Simulation summary

Compound  Space group  Theory  G$_{Hill}$ [GPa]  VRH-averaged elastic modulus E [GPa]  Γ-point frequency of the computational cell's topmost phonon branch [1/cm]  ν$_H$  v$_L$ (polycrystal) [km/s]  Polycrystalline transverse sound velocity [km/s]
VAg$_4$  C2/m  PET-OMat-S (machine-learned potential)  29.12  78.38  182.0  0.346  3.659  1.776